Simulation summary

crystal	space group	system	theory	remark	result
LiHTe	Pmc2_1, No. 26	-	PBEsol	-	E_f -0.39 eV per atom
BeCd4Te5	I-4, No. 82	thallium substitutional on cadmium, substitution level 1/12	mBEEF	doubtful: the moment doesn't fit the electron count, so bands are partly filled on this k-mesh	total magnetization of the cell 0.765 Bohr magnetons; largest atomic spin magnetic moment 0.132 Bohr magnetons
Ba2MgAu	R3m	Zn substituting for Mg, 1 in 7	PBEsol	-	density of electronic states g(E) within roughly 0.4 eV on either side of the Fermi level 0.923 states/eV per atom
Ta4Mn6NiAu	P-3m1, No. 164	-	PBEsol	-	polycrystalline P-wave velocity 5.558 km s⁻¹; transverse sound velocity vt of the polycrystalline aggregate 2.922 km s⁻¹; Debye temperature from elastic constants 412.1 K
GaIn4As2Sb3	Cm, No. 8	-	r2SCAN	-	lattice parameter a 7.682 angstrom; cell parameter along the b axis 4.475 angstrom; c-axis lattice parameter 18.38 angstrom; theoretical density 5.540 g cm⁻³; average nearest-neighbor distance ⟨dNN⟩ 2.674 angstrom; mean bond length at the As site for 4-fold coordination 2.683 angstrom
MgTiIrGa	F-43m	(110) surface, 6.6 Å film	r2SCAN	-	γ_surf 1.72 J m-2
CsTi5Se8	C2/m, No. 12	-	LDA	-	density of electronic states g(E) within roughly 0.4 eV on either side of the Fermi level 0.719 states/eV per atom
Be2Zn3SSe4	I-4m2	(100) surface, 3.8 Å film	r2SCAN+rVV10	-	valence band maximum below the vacuum level 5.73 eV